Calculated properties

LaGe$_3$ (Pm-3m); MACE-MPA-0 (machine-learned potential); E$_f$: -0.5 eV per atom
Ti$_2$MoRu$_3$Si$_3$ (Amm2); PBEsol; atomic volume: 14 Å³/atom
PtS (P42/mmc), +1% biaxial strain in the (001) plane; GFN1-xTB (tight binding) (remark: doubtful: it relaxed to a cell whose proportions differ from the given one's by over 8%; without LO-TO splitting); highest phonon wavenumber at q = 0 (without LO–TO splitting): 373 cm⁻¹
CoVO$_4$ (Cmmm); SevenNet-0 (machine-learned potential); bulk modulus B$_0$: 108 GPa
Ni$_6$MgAlC$_2$ (P4/mmm), +3% isotropic strain within the (001) plane; PBE; lattice strain Δd/d$_0$ of the (001) planes: -1.846 %
HgZnS$_2$ (Cm), +1.6% isotropic strain within the (001) plane; PBE; reciprocal of the direction-averaged inverse hole effective mass: 0.175 mₑ; E(ε) − E(0): 2.748 meV per atom; average in-plane normal stress (+ tensile, − compressive): 1.216 GPa
Zr$_2$TiMoSi$_8$ (P2); PBEsol; N(E) within ~0.4 eV of E$_F$: 0.332 states/eV per atom
Sn$_5$Si$_3$ (Cm); r²SCAN; atomic volume: 29 Å³/atom
WCrN (P4/nmm), -1% strain applied along the [110] axis; PBE; lattice parameter along the a axis: 2.961 Å; cell parameter along the c axis: 7.345 Å; ρ: 12.88 g cm⁻³; average nearest-neighbor distance: 2.066 Å; shortest Cr–neighbor distance in the first coordination shell: 2.039 Å; maximum distance from Cr to its first-shell neighbors: 2.039 Å
B2 nickel monoaluminide; rSCAN; N(E) within ~0.2 eV of E$_F$: 0.396 states/eV per atom; average v$_F$: 7.299 10⁵ m/s
Y$_2$ScInN$_4$ (R3m); PBEsol (remark: without LO-TO splitting); highest phonon wavenumber at q = 0 (without LO–TO splitting): 586 cm⁻¹
In$_2$PAs (P3m1); PBE; atomic volume: 28 Å³/atom